1. amorphous indium gallium zinc oxide with an atomic ratio of In:Ga:Zn = 5:1:3, In atom (bonded to 6 O; 3.67 Å from the defect) at interstitial H (charge -1; as H on metal; nearest metals Zn at 1.7 Å, In at 1.9 Å, In at 2.9 Å, Zn at 3.1 Å and In at 3.5 Å): HSE06 on r2SCAN geometries (remark: such values missed their lab check, which had only other elements; a learned potential made the glass; usually not the lowest form at this charge; includes a lasting rearrangement of the glass) ¹¹⁵In quadrupole coupling C_Q (eQV_zz/h) -123 MHz
2. amorphous InGaZnO₄ (a-InGaZnO₄), In atom (bonded to 5 O; 3.30 Å from the defect) at interstitial H (charge -1; as H on metal; nearest metals In at 1.8 Å, In at 2.0 Å, Ga at 3.0 Å, Ga at 3.0 Å and In at 3.1 Å): r2SCAN meta-GGA (remark: such values missed their lab check, which had only other elements; a learned potential made the glass; usually not the lowest form at this charge; includes a lasting rearrangement of the glass) ¹¹⁵In quadrupole coupling C_Q (eQV_zz/h) -246 MHz, quadrupolar asymmetry parameter η_Q 0.50
3. amorphous indium gallium zinc oxide with an atomic ratio of In:Ga:Zn = 3:1:2, In atom (bonded to 6 O; 2.68 Å from the defect) at interstitial H (charge +1; as a hydroxyl; nearest metals Zn at 2.4 Å, In at 2.5 Å, In at 2.7 Å, Ga at 3.0 Å and In at 3.0 Å): HSE06 on r2SCAN geometries (remark: such values missed their lab check, which had only other elements; a learned potential made the glass) ¹¹⁵In quadrupole coupling C_Q (eQV_zz/h) 221 MHz
4. amorphous indium gallium zinc oxide with an atomic ratio of In:Ga:Zn = 2:1:1, In atom (bonded to 6 O; to 5 O without the defect; 2.75 Å from the defect) at interstitial H (charge +1; as a hydroxyl; nearest metals In at 2.6 Å, In at 2.8 Å, In at 2.8 Å, In at 3.0 Å and Ga at 3.1 Å): r2SCAN meta-GGA (remark: such values missed their lab check, which had only other elements; a learned potential made the glass; the sign means little, as η is near 1) ¹¹⁵In quadrupole coupling C_Q (eQV_zz/h) 308 MHz, quadrupolar asymmetry parameter η_Q 0.96
5. amorphous indium zinc oxide with an atomic In:Zn ratio of 5:1, In atom (bonded to 6 O; 3.21 Å from the defect) at interstitial H (charge +1; as a hydroxyl; nearest metals In at 2.4 Å, Zn at 2.5 Å, In at 2.6 Å, Zn at 2.9 Å and In at 3.2 Å): r2SCAN meta-GGA (remark: such values missed their lab check, which had only other elements; a learned potential made the glass) ¹¹⁵In quadrupole coupling C_Q (eQV_zz/h) -316 MHz, quadrupolar asymmetry parameter η_Q 0.62
6. amorphous indium gallium zinc oxide with an atomic ratio of In:Ga:Zn = 2:2:1, In atom (bonded to 6 O; 3.88 Å from the defect) at interstitial H (charge -1; as H on metal; nearest metals Ga at 1.5 Å, Ga at 2.5 Å, In at 2.6 Å, In at 3.0 Å and In at 3.1 Å): HSE06 on r2SCAN geometries (remark: such values missed their lab check, which had only other elements; a learned potential made the glass; usually not the lowest form at this charge; includes a lasting rearrangement of the glass) ¹¹⁵In quadrupole coupling C_Q (eQV_zz/h) 207 MHz
7. amorphous indium gallium zinc oxide with an atomic ratio of In:Ga:Zn = 1:1:2, In atom (bonded to 6 O; 3.93 Å from the defect) at an O vacancy holding one H (charge +1; as H on metal; the missing O was bonded to 3 In and 1 Zn; nearest metals Zn at 1.9 Å, In at 2.2 Å, In at 2.3 Å, In at 2.7 Å and Zn at 3.6 Å): LAK on r2SCAN geometries (remark: such values missed their lab check, which had only other elements; a learned potential made the glass; includes a lasting rearrangement of the glass) ¹¹⁵In quadrupole coupling C_Q (eQV_zz/h) 189 MHz
8. amorphous In2O3, In atom (bonded to 4 O; 3.77 Å from the defect) at an O vacancy holding one H (charge +1; as H on metal; the missing O was bonded to 3 In; nearest metals In at 2.2 Å, In at 2.2 Å, In at 2.3 Å, In at 3.8 Å and In at 3.8 Å): HSE06 on r2SCAN geometries (remark: such values missed their lab check, which had only other elements; a learned potential made the glass) ¹¹⁵In quadrupole coupling C_Q (eQV_zz/h) -254 MHz